Simulation summary

Calculations on tetragonal Co3MnNi3Pt (P-4m2, #115) with DFT (PBEsol) yield a formation enthalpy of 0.0 eV/atom.